Computed values

an O vacancy near the interface of SiO2 on the polar faces of GaN, 0.7 Å into the amorphous SiO2 from interface 1, the Ga face, (0001), of GaN against SiO2, at a site bonded to 2 Ga + 1 Si by r2SCAN (remark: one site in one model; the same calculation in HSE06 missed its lab check) → transition level above valence band of GaN (+2/0) 1.18 eV
H_i near the Al2O3/GaN(0001) interface, 5.1 Å into the amorphous Al2O3 from interface 1, the Ga face, (0001), of GaN against Al2O3, bonded to 1 O at charge +1, bonded to 1 Al at charge -1 by HSE06 (remark: one site in one model; one charge is only metastable; includes a wider rearrangement of the stack; the H stays a proton, with its electrons on the stack's own atoms; this method missed its lab check) → transition level above valence band of GaN (+1/0) 5.04 eV, transition level below conduction band of GaN (+1/0) -1.83 eV, transition level above valence band of amorphous Al2O3 (+1/0) 5.99 eV, transition level below conduction band of amorphous Al2O3 (+1/0) -0.56 eV